When a Pt dopant on an Ag site in silver indium telluride (I-42d) (1/8 substitution) is calculated with DFT (r2SCAN), the lattice constant a is 6.452 Å, the lattice constant c is 12.96 Å, the mean distance from the doped site to its 4 nearest neighbours is 2.629 Å and the change in volume per atom is -1.164 %.
When Mg1 O8 Pt3 (R-3m) is calculated with r²SCAN+D3(BJ), the lattice constant a is 6.173 Å and the lattice constant c is 12.74 Å.
When a Ca dopant on a Cu site in wurtzstannite copper zinc silicon selenide (1/8 substitution) is calculated with DFT (r2SCAN), the lattice constant a is 7.911 Å, the lattice constant b is 6.893 Å, the lattice constant c is 6.466 Å, the mean distance from the doped site to its 4 nearest neighbours is 2.776 Å and the change in volume per atom is 4.296 %.
We ran DFT (r2SCAN) on BaCaRh2Ge2 (P4mm) and found that its lattice constant a is 4.163 Å and its lattice constant c is 8.511 Å.
We ran hybrid DFT (HSE06) on spinel Sc<sub>2</sub>ZnO<sub>4</sub> and found that its lattice constant a is 8.734 Å.
We ran DFT (r2SCAN) on Ca1 Ge2 Pd1 Ru1 (I-4m2) and found that its lattice constant a is 4.154 Å and its lattice constant c is 10.52 Å.
We ran DFT (r2SCAN) on Cu1 Rh2 Si1 (P4/mmm) and found that its lattice constant a is 2.876 Å and its lattice constant c is 6.096 Å.
We ran DFT (r2SCAN) on Ge2 Ta1 Zr2 (P4/mbm) and found that its lattice constant a is 6.969 Å, its lattice constant c is 3.781 Å, its density is 9.200 g/cm³, its mean distance to the nearest neighbour is 2.657 Å and its shortest distance between two atoms is 2.570 Å.
When a Hf dopant on an Au site in B11 TiAu (1/16 substitution) is calculated with DFT (r2SCAN), the lattice constant a is 3.345 Å, the lattice constant c is 6.069 Å, the mean distance from the doped site to its 14 nearest neighbours is 3.020 Å and the change in volume per atom is 0.863 %.
We ran DFT (PBEsol) on a Te dopant on a S site in Ag1 C1 N1 S1 (C2/c) (1/8 substitution) and found that its lattice constant a is 8.998 Å, its lattice constant b is 8.088 Å, its lattice constant c is 7.936 Å, its mean distance from the doped site to its nearest neighbour is 2.027 Å and its change in volume per atom is 3.316 %.
We ran DFT (r2SCAN) on Lu substituting for Sc in ScZrSnC (P-3m1) (1 in 8) and found that its lattice constant a is 3.390 Å, its lattice constant c is 14.71 Å, its mean distance from the doped site to its 3 nearest neighbours is 2.358 Å and its change in volume per atom is 0.723 %.
When I substituting for S (site 2 of 3) in GeS2 (Fdd2) (1 in 24) is calculated with DFT (PBEsol), the lattice constant a is 11.60 Å, the lattice constant b is 22.42 Å, the lattice constant c is 7.786 Å, the mean distance from the doped site to its 2 nearest neighbours is 2.840 Å and the change in volume per atom is 2.086 %.
When Ru2 Sn1 Zr1 (Fm-3m) is calculated with DFT (r2SCAN), the lattice constant a is 6.434 Å.
We ran DFT (r2SCAN) on a Fe dopant on a Rh site in Hf1 Mo1 Rh1 Zr1 (F-43m) (1/8 substitution) and found that its lattice constant a is 6.565 Å, its mean distance from the doped site to its 8 nearest neighbours is 2.870 Å and its change in volume per atom is 0.325 %.
We ran DFT (PBEsol) on Cu9 Hf1 Mg2 (R-3m) and found that its lattice constant a is 4.854 Å and its lattice constant c is 23.82 Å.
When H6 Na2 Pd1 (Fm-3m) is calculated with hybrid DFT (HSE06), the lattice constant a is 7.310 Å, the density is 2.694 g/cm³, the mean distance to the nearest neighbour is 1.835 Å and the shortest distance between two atoms is 1.619 Å.
When Al3 In2 N6 Sc1 (Cm) is calculated with DFT (r2SCAN), the lattice constant a is 12.24 Å, the lattice constant b is 3.292 Å and the lattice constant c is 7.755 Å.
We ran DFT (r2SCAN) on Ni9 Sb1 Ti2 (P4/mmm) and found that its lattice constant a is 3.618 Å and its lattice constant c is 10.81 Å.
When Pd5AuSb (P4/mmm) is calculated with DFT (r2SCAN), the lattice constant a is 4.042 Å, the lattice constant c is 7.323 Å, the density is 11.81 g/cm³, the mean distance to the nearest neighbour is 2.685 Å and the mean distance from Sb to its 8 nearest neighbours is 2.627 Å.
When Ir1 Mg3 Y3 Zn2 (P31m) is calculated with DFT (r2SCAN), the lattice constant a is 7.247 Å and the lattice constant c is 4.388 Å.
We ran DFT (PBEsol) on a Cr dopant on a Li site in α-lithia (1/32 substitution) and found that its lattice constant a is 4.624 Å, its mean distance from the doped site to its 4 nearest neighbours is 2.114 Å and its change in volume per atom is 2.513 %.
When an I dopant on a Se site (site 2 of 3) in ordered WS<sub>0.5</sub>Se<sub>1.5</sub> (Imm2) (doped with 8.33% iodine) is calculated with r²SCAN+D3(BJ), the lattice constant a is 3.278 Å, the lattice constant b is 26.34 Å, the lattice constant c is 5.660 Å, the mean distance from the doped site to its 3 nearest neighbours is 2.813 Å and the change in volume per atom is 2.245 %.
We ran DFT (r2SCAN) on Cl substituting for Se (site 1 of 3) in Bi3AsSe3 (P21/m) (1 in 12) and found that its lattice constant a is 8.385 Å, its lattice constant b is 4.274 Å, its lattice constant c is 12.54 Å, its mean distance from the doped site to its 3 nearest neighbours is 2.972 Å and its change in volume per atom is -0.760 %.
We ran DFT (r2SCAN) on a Cd dopant on a Ga site in Au1 Ga1 Sc1 (P-6m2) (1/12 substitution) and found that its lattice constant a is 4.420 Å, its lattice constant c is 6.554 Å, its mean distance from the doped site to its 10 nearest neighbours is 2.938 Å and its change in volume per atom is 1.016 %.
When a Cu dopant on a Ni site (16-fold site) in Ni5 Ta1 (F-43m) (1/20 substitution) is calculated with DFT (PBEsol), the lattice constant a is 6.510 Å, the mean distance from the doped site to its 16 nearest neighbours is 2.737 Å and the change in volume per atom is 0.412 %.
We ran DFT (r2SCAN) on a Hf dopant on a Nb site in C1 Cr3 Nb3 (Fd-3m) (1/12 substitution) and found that its lattice constant a is 11.52 Å, its mean distance from the doped site to its 2 nearest neighbours is 2.224 Å and its change in volume per atom is 0.663 %.
When Al2 Ga1 N7 Sc4 (Cm) is calculated with DFT (r2SCAN), the lattice constant a is 13.47 Å, the lattice constant b is 3.071 Å and the lattice constant c is 7.537 Å.
When Ge2 Ni5 Ru2 Si2 (P3m1) is calculated with DFT (r2SCAN), the lattice constant a is 3.943 Å and the lattice constant c is 10.10 Å.
We ran rVV10 on MnCo2Se6 (C2/m) and found that its lattice constant a is 12.41 Å, its lattice constant b is 3.544 Å, its lattice constant c is 8.168 Å, its density is 6.124 g/cm³, its mean distance to the nearest neighbour is 2.415 Å and its β of the conventional cell is 102.5 °.
We ran DFT (r2SCAN) on O5 Ru1 W1 (Amm2) and found that its lattice constant a is 3.736 Å, its lattice constant b is 3.922 Å and its lattice constant c is 12.35 Å.
When Cu substituting for Rh in Mg2RhAu (Fm-3m) (1 in 8) is calculated with DFT (r2SCAN), the lattice constant a is 6.335 Å, the mean distance from the doped site to its 8 nearest neighbours is 2.762 Å and the change in volume per atom is 0.561 %.
When B2 Ca1 O6 Y1 (R-3) is calculated with DFT (r2SCAN), the lattice constant a is 5.017 Å and the lattice constant c is 16.95 Å.